When zinc blende GaN with Yb on 33.3% of the cation sites (stress-free, one quasi-random Ga32Yb16N48 cell) is calculated with r2SCAN+rVV10, the mean Bader charge on Ga atoms is 1.61 e, the mean Bader charge on Yb atoms is 1.91 e and the mean Bader charge on N atoms is -1.71 e. When wurtzite GaN co-doped with Mg (12.5% of cation sites) and Si (12.5% of cation sites) (relaxed lattice parameters and positions (zero stress), one Ga36Mg6Si6N48 SQS, no configurational averaging) is calculated with r2SCAN+rVV10, the mean Bader charge on Ga atoms is 1.66 e, the mean Bader charge on Si atoms is 3.14 e, the mean Bader charge on Mg atoms is 1.70 e and the mean Bader charge on N atoms is -1.85 e. We ran r2SCAN+rVV10 on GaN in the wurtzite structure ((0001) growth plane, -2% biaxial strain) and found that its mean Bader charge on Ga atoms is 1.68 e and its mean Bader charge on N atoms is -1.68 e. When zinc-blende-type GaN alloyed with Zn and Mo at cation fractions of 12.5% and 4.17%, respectively (relaxed lattice parameters and positions (zero stress), one Ga40Zn6Mo2N48 SQS, no configurational averaging) is calculated with r2SCAN+rVV10, the mean Bader charge on Ga atoms is 1.65 e, the mean Bader charge on Zn atoms is 1.11 e, the mean Bader charge on Mo atoms is 2.24 e and the mean Bader charge on N atoms is -1.61 e. When layered hexagonal GaN alloyed with Lu (4.17% of the cation sublattice), flat layers imposed (relaxed lattice parameters and positions (zero stress), one Ga46Lu2N48 SQS, no configurational averaging) is calculated with r2SCAN+rVV10, the mean Bader charge on Ga atoms is 1.70 e, the mean Bader charge on Lu atoms is 1.96 e and the mean Bader charge on N atoms is -1.71 e.